crystal; space group; system; method; remark; formation energy [eV per atom]
half-Heusler PtTiGe; -; -; PBEsol; -; -0.89
BiSnSbSe4; R3m; -; revTPSS; doubtful: it includes the strain energy of another functional's geometry; -0.14
SnZrS4; -; nanosheet; PET-OMat-S (machine-learned potential); -; -0.92
Ni2TaHf2Si3; Cm; -; SevenNet-0 (machine-learned potential); -; -0.83
VTaN2; P3m1; -; r2SCAN; -; -1.11
B4N3P; P-6m2; -; rev-vdW-DF2; -; -0.31
WNb2Ta2P5; R-3m; -; PBE; -; -0.39
GaTlSeTe; P4mm; -; r2SCAN; -; -0.11
Fe2GaSi; P-6m2; -; PBEsol; -; -0.33
NbTaMgO6; P-421m; -; MACE-MPA-0 (machine-learned potential); -; -2.91
ZrNbO4; P-4m2; -; LAK; doubtful: it includes the strain energy of another functional's geometry; -3.14
CuTaO3; R-3c; -; PW91; -; -2.18
TiHfCuAs3; Pmm2; -; PET-OMat-S (machine-learned potential); -; -0.57
MoAs; I41md; -; WC; doubtful: it includes the strain energy of another functional's geometry; -0.22
HfTlCsF6; P3m1; -; PBEsol; -; -3.21
ZrHfN2; P-6m2; -; PBEsol; -; -1.94